formula & space group & system & method & remark & result \\
\hline
VHf4TaC6 & P1 & neutral missing Hf atom (Va_Hf) (site 4 of 4), 36-atom cell & vdW-DF & - & density of states within about 0.4 eV of the Fermi level 0.267 states/eV per atom \\
Zr2PdNiGe4 & Pm & substitutional In on the Ge site (In_Ge) (next to 3 Ge, 2 Ni, 2 Pd and 2 Zr), 1 in 16 & LDA & - & density of states within about 0.4 eV of the Fermi level 0.381 states/eV per atom \\
Mg2B & P-3m1 & - & HSE06 & - & density of states within about 0.4 eV of the Fermi level 0.249 states/eV per atom \\
Ta5C2N3 & P-6m2 & neutral N vacancy (site 2 of 2), 40-atom cell & r2SCAN & - & density of states within about 0.4 eV of the Fermi level 0.378 states/eV per atom \\
CaZn4Si3 & P4/mmm & substitutional As on the Si site (As_Si) (5-fold site), 8.33% As & HSE06 & - & density of states within about 0.4 eV of the Fermi level 0.139 states/eV per atom \\
Ru2Ni3PtAl6 & P4/mmm & - & WC & - & density of states within about 0.4 eV of the Fermi level 0.397 states/eV per atom \\
SrPd2SiAs & I4mm & neutral missing As atom (v_As), 25-atom cell & optB88-vdW & - & density of states within about 0.4 eV of the Fermi level 0.489 states/eV per atom \\
HfMoSi4 & P4/mmm & neutral missing Mo atom (v_Mo), 24-atom cell & BEEF-vdW & - & density of states within about 0.4 eV of the Fermi level 0.390 states/eV per atom \\
SrMg2Sn4 & P-1 & substitutional Ga on the Sn site (Ga_Sn) (site 4 of 4), 1 in 16 & r2SCAN & - & density of states within about 0.4 eV of the Fermi level 0.357 states/eV per atom \\
Sc5Ge3 & P6_3/mcm & substitutional Zr on the Sc site (Zr_Sc) (8-fold site), 1 in 20 & r2SCAN & - & density of states within about 0.4 eV of the Fermi level 0.604 states/eV per atom \\
Y2Au2Pb & P4_2/mnm & (100) surface plane, 4.0 Å film & r2SCAN & - & density of states within about 0.4 eV of the Fermi level 0.627 states/eV per atom \\
Zr2NbMoS8 & Imm2 & neutral missing S atom (v_S) (site 1 of 4), 24-atom cell & HSE12s & - & density of states within about 0.4 eV of the Fermi level 0.321 states/eV per atom \\
Li8Pb3 & C2/m & substitutional Cd on the Pb site (Cd_Pb) (14-fold site), 1 in 9 & r2SCAN+SOC & - & density of states within about 0.4 eV of the Fermi level 0.232 states/eV per atom \\
V6GeSb & Pm-3 & - & PBEsol & - & density of states within about 0.4 eV of the Fermi level 1.143 states/eV per atom \\
Hf5Ga2Sb & Fmmm & - & HSE06 & - & density of states within about 0.4 eV of the Fermi level 0.753 states/eV per atom \\
Co2Si & Pnma & substitutional Ga on the Co site (Ga_Co) (site 2 of 2), 1 in 16 & r2SCAN & - & density of states within about 0.4 eV of the Fermi level 0.565 states/eV per atom; spin polarisation near the Fermi level -27.09 %; net spin moment of the cell 9.357 μB; largest spin moment on one atom 1.111 μB \\
Nb5Si3 & I4/mcm & - & TASK & - & density of states within about 0.4 eV of the Fermi level 0.367 states/eV per atom \\
MgLa2Pd3As4 & P-4m2 & - & HSE12s & - & density of states within about 0.4 eV of the Fermi level 0.273 states/eV per atom \\
La2CuO4 & Cmce & substitutional Bi on the Cu site (Bi_Cu), 1 in 4 & HISS & - & density of states within about 0.4 eV of the Fermi level 0.115 states/eV per atom \\
TiFeCo4 & F-43m & substitutional Cu on the Co site (Cu_Co), 1 in 16 & PBEsol & doubtful & density of states within about 0.4 eV of the Fermi level 1.187 states/eV per atom; spin polarisation near the Fermi level -56.84 %; net spin moment of the cell 27.67 μB; largest spin moment on one atom 2.761 μB \\
Sr5InGa5 & P-6m2 & substitutional La on the Sr site (La_Sr) (5-fold site), 1 in 15 & PBEsol & - & density of states within about 0.4 eV of the Fermi level 0.529 states/eV per atom \\
Hf5Fe2Au & I4/mcm & neutral missing Hf atom (v_Hf) (14-fold site), 32-atom cell & HSEsol & - & density of states within about 0.4 eV of the Fermi level 0.605 states/eV per atom \\
TaNbWCo9 & Amm2 & neutral antisite Ta on the Co sublattice (Ta_Co) (next to 8 Co, 2 Nb, 1 Ta and 1 W), 24-atom cell & HSE06 & - & density of states within about 0.4 eV of the Fermi level 0.484 states/eV per atom \\
Pt4InP & P4/mmm & - & vdW-DF-C09 & - & density of states within about 0.4 eV of the Fermi level 0.323 states/eV per atom \\